First-principles data

crystal  case  functional  remark  core-level C 1s binding-energy shift (relative to C bonded to O in gaseous CO) [eV]  final-state (screening) part of the C 1s shift (relative to C bonded to O in gaseous CO) [eV]
clean In0.5Ga0.5As(110) surface  C atom (bonded to O, and to Ga of the surface) of intact adsorbed CO, at a coverage of 0.69/nm²  r²SCAN ΔSCF on r²SCAN+rVV10 geometries  not checked against measurements; the alloy is an ordered stand-in; less sure, as electrons probably drifted into a level that the hole pulls down  -4.20  -5.65